Computed values

F-terminated amorphous HfO₂ (6.7 F nm⁻²), surface F atom (bonded to Hf, and to Hf of the adsorbate; 1.9 Å below the adsorbate-free surface's top heavy atom) beside intact adsorbed HfCp(NMe2)3, coverage 0.84 per nm² / r2SCAN ΔSCF on r2SCAN+rVV10 geometries (remark: its lab check passed, but had no case like this; one small patch, and a learned potential made the glass; the surface is metastable, as it has a lower form) / E_B(F 1s) (adsorbate-free surface E_vac = 0, calibrated to one experimental line): 691.34 eV